Simulation summary

DFT-r2SCAN run on low-density amorphous structure of InGaZnO₄ at 5.24 grams per cubic centimetre, Ga atom (neighbours O at 1.84, 1.88 and 1.88 Å; H at 1.63 Å; nearest metal In at 3.01 Å; 1.62 Å from the defect) at an O vacancy holding two H (charge +2; as one H on metal and a hydroxyl; the missing O was bonded to 1 In, 1 Ga and 1 Zn; nearest metals Ga at 1.6 Å, Zn at 2.0 Å, Zn at 3.0 Å, In at 3.0 Å and In at 3.6 Å) (remark: such values missed their lab check; a learned potential made the glass) finished: ⁷¹Ga quadrupolar coupling constant C_Q = 9.6 MHz, ηQ = 0.81